tetragonal AlCrTaO₆ (#102) | r²SCAN | cohesion energy calculated with SO coupling: 6.32 eV per atom
WSF4 (Pca21) | r²SCAN+rVV10 | cohesion energy calculated with SO coupling: 4.79 eV per atom
WO3 (P4/nmm) | r²SCAN | cohesion energy calculated with SO coupling: 6.32 eV per atom; vs measured: WO3 (P21/c): cohesive energy 2439.8 kJ/mol (standard enthalpy of atomisation at 298 K)
tetragonal Li₂TaNbO₆ (#99) | r²SCAN | cohesion energy calculated with SO coupling: 6.19 eV per atom